Calculated properties

TiCo5 (F-43m), +0.75% biaxial strain in the (001) plane / GGA-PBEsol / net magnetic moment: 1.06 μB/atom
InGa2AuP4 (P-42m) / r²SCAN / calculated band gap: 0.00 eV
RuCo (Pmma) / BLYP / net magnetic moment: 0.37 μB/atom
MoNi7 (Fm-3m) / EAM (force field) / volume: 11.4 Å³/atom